Computed values

Compound  Space group  Case  Theory  Remark  Result
ordered Cd0.6Zn0.4S0.4Te0.6  Imm2  -  LDA  -  calculated minimum direct band gap 0.436 eV
NiAl3  Pnma  Pd substituting for Ni, 1 in 8  HSE06  -  mean density of states in a window of roughly ±0.4 eV centred on EF 0.235 states/eV per atom
ScPd  Pm-3m  Cd substituting for Pd, 1 in 16  r2SCAN  -  mean density of states in a window of roughly ±0.4 eV centred on EF 0.653 states/eV per atom
Heusler NbCo2Al  -  Cu replacing Co, 25% Cu substitution  WC  -  mean density of states in a window of roughly ±0.4 eV centred on EF 0.542 states/eV per atom; electron spin polarization in an energy window around EF -5.62 %; net spin magnetization integrated over the cell 2.289 μB; max. atomic spin moment ms 1.155 μB
CdMg3Zn2O6  Cm  -  PBEsol  -  me* 0.25 m_e
GeHfO3  R3m  Ta replacing Hf, 1 of 9 replaced  PBEsol  doubtful  energy of substitution 3.35 eV
YPtP  P-6m2  -  WC  -  mean density of states in a window of roughly ±0.2 eV centred on EF 0.394 states/eV per atom; mean Fermi speed 5.324 10⁵ m/s
Sc3AgAl3Ge2  P31m  neutral antisite Al on the Sc sublattice, relative to the pure elements, supercell of 27 atoms  LDA  doubtful: it includes the strain energy of another functional's geometry  E_f 2.25 eV
TiNi2Cu  P4/mmm  Pt replacing Ni, 25% Pt substitution  r2SCAN  -  unit cell dimension a 3.099 Å; c 5.288 Å; doped-site bond distance d_avg, averaged over the 10 nearest neighbours 2.604 Å; lattice volume change on a per-atom basis 5.784 %
HfCoSi  Pnma  (001) face, film thickness 7.0 Å  PBEsol+DMFT  -  largest screened d-shell local moment in the paramagnetic phase 0.251 μB; largest equal-time local magnetic moment of any d shell 1.427 μB; quasiparticle mass renormalization 1.235
dichromium carbide  R-3m  P replacing C, 25% P substitution  r2SCAN  -  unit cell dimension a 2.982 Å; c 12.09 Å; doped-site bond distance d_avg, averaged over the 6 nearest neighbours 2.199 Å; lattice volume change on a per-atom basis 7.261 %
PdAu  C2/m  neutral Au vacancy, 36-site supercell, μ_Pd at the Pd-rich limit  r2SCAN  -  E_f 1.12 eV